crystal; space group; functional; volume per atom [Å³ per atom]
LaYScGaC; Pmmm; PET-OMat-S (machine-learned potential); 23.0